DFT results

crystal	space group	functional	remark	net magnetic moment μ [μ_B/atom]
Pt4Br7F9	Pm	rev-vdW-DF2	-	0.0
CuV(PO4)2	#11	DFT-r2SCAN	the magnetic order is undecided	0.0
HfGeBi	#129	DFT-r2SCAN	-	0.0
Nb2VS4	#58	DFT-r2SCAN	-	0.0
Mg2InGaI6	#11	r2SCAN+rVV10	-	0.0
CsTi11Bi3	#164	r2SCAN+rVV10	-	0.0
Fe5Sn7	#107	DFT-r2SCAN	-	0.0
MoSi7Se8S7Cl	P1	r2SCAN+rVV10	the magnetic order is undecided	0.1
Na2CdO2	#15	DFT-r2SCAN	-	0.0
LaOsIrB2	#43	DFT-r2SCAN	-	0.0
UTaN3	#62	DFT-r2SCAN	-	0.4
NaMn2FeO6	#12	r2SCAN+U	the magnetic order is undecided	0.1